Simulation summary

Task: estimate the HSE06 hybrid DFT result for Zr₄Sn intermetallic (Imma).
Answer: bulk modulus K 105 GPa

Task: estimate the r2SCAN meta-GGA result for hafnium silicide (HfSi) (C2/c).
Answer: bulk modulus K 161 GPa

Q: What does MACE-MPA-0 (machine-learned potential) give for zirconium cobalt arsenide (ZrCo₂As₂) (P4/nmm)?
A: The bulk modulus K is 176 GPa.

Task: estimate the PET-OMat-S (machine-learned potential) result for Li6P2Te3Se5 (P1).
Answer: bulk modulus K 23 GPa

Task: estimate the PET-OMat-S (machine-learned potential) result for Ca₆SbP₅ (P31m).
Answer: bulk modulus K 48 GPa

Task: estimate the r2SCAN meta-GGA result for Ca2MgPAs (Cmc21).
Answer: bulk modulus K 51 GPa

Task: estimate the MACE-MPA-0 (machine-learned potential) result for In₂TeMoO₈ (Cmmm).
Answer: bulk modulus K 158 GPa

Q: What does EAM (force field) give for ordered Zr₀.₅Ti₀.₅Ag₄ (C2/m)?
A: The bulk modulus K is 94 GPa.

Task: estimate the MACE-MPA-0 (machine-learned potential) result for Zr₄CuC₂N (R3̄m).
Answer: bulk modulus K 159 GPa

Task: estimate the PET-OMat-S (machine-learned potential) result for FeCo4Al3 (P4/mmm).
Answer: bulk modulus K 172 GPa

Q: What does HSE03 give for MgScIr₄Ga₂ intermetallic (P4/mmm)?
A: The bulk modulus K is 212 GPa.

Q: What does DFT (PBEsol) give for CaCdC₄N₄S₄ (C2)?
A: The bulk modulus K is 12 GPa.

Q: What does PET-MAD-S 1.6 (machine-learned potential) give for Al₇P₄Sb₂As (P1)?
A: The bulk modulus K is 67 GPa.

Task: estimate the PET-MAD-S 1.6 (machine-learned potential) result for Ga₃BP₄ (Amm2).
Answer: bulk modulus K 89 GPa

Task: estimate the PET-OMAD-S+D3(BJ) (machine-learned potential) result for Ga₆Te₂Se₃S (Cm).
Answer: bulk modulus K 34 GPa

Q: What does MACE-MPA-0 (machine-learned potential) give for La₆NO₅ (C2/m)?
A: The bulk modulus K is 140 GPa.

Task: estimate the DFT (PBEsol) result for Ga₂SiS (I4̄2d).
Answer: bulk modulus K 69 GPa

Q: What does PET-OMat-S (machine-learned potential) give for yttrium zirconium nitride (Y₂Zr₂N₃) (C2/m)?
A: The bulk modulus K is 142 GPa.

Q: What does DFT (PBEsol) give for Mg₂Sc₂Zr intermetallic (I4/mmm)?
A: The bulk modulus K is 55 GPa.

Task: estimate the PET-OMat-S (machine-learned potential) result for ordered Sr₀.₅Ca₀.₅Mg₂Ag (Pmm2).
Answer: bulk modulus K 34 GPa

Q: What does PET-OMat-S (machine-learned potential) give for beryllium mercury sulfide (BeHgS₂) (Pmn2₁)?
A: The bulk modulus K is 65 GPa.

Task: estimate the MACE-MPA-0 (machine-learned potential) result for Pd₇Au₃ intermetallic (C2/m).
Answer: bulk modulus K 144 GPa

Task: estimate the DFT (PBEsol) result for hafnium platinum nickel silicide (Hf₂PtNiSi₂) (R3m).
Answer: bulk modulus K 168 GPa

Q: What does MACE-MPA-0 (machine-learned potential) give for BaIn₂Ga₂ intermetallic (I4/mmm)?
A: The bulk modulus K is 36 GPa.

Task: estimate the SevenNet-l3i5 (machine-learned potential) result for Ba₃LaSr₄Zn₂ intermetallic (Amm2).
Answer: bulk modulus K 14 GPa

Task: estimate the r2SCAN meta-GGA result for BaEuCu₂Ga₄ intermetallic (Amm2).
Answer: bulk modulus K 55 GPa

Q: What does MACE-MPA-0 (machine-learned potential) give for Co₄PdAl₅ intermetallic (P4/mmm)?
A: The bulk modulus K is 183 GPa.

Task: estimate the PET-OMat-S (machine-learned potential) result for scandium nickel silicide (Sc₂Ni₃Si) (P6₃/mmc).
Answer: bulk modulus K 140 GPa

Task: estimate the Hartree-Fock result for calcium magnesium carbide (CaMgC₃) (Pmn2₁).
Answer: bulk modulus K 72 GPa

Q: What does DFT (PBEsol) give for Cu₈In intermetallic (I4/mmm)?
A: The bulk modulus K is 150 GPa.

Task: estimate the PET-OMat-S (machine-learned potential) result for ordered Mg₀.₂₅Cd₀.₂₅Hg₀.₅Te₀.₁₂₅Se₀.₈₇₅ (I4mm).
Answer: bulk modulus K 50 GPa

Task: estimate the r2SCAN meta-GGA result for Fe10CoPd (C2/m).
Answer: bulk modulus K 173 GPa